| compound | space group | theory | calculated band gap [eV] |
|---|---|---|---|
| KCuAl2Se4 | I-4 | hybrid DFT (HSE06) | 2.15 |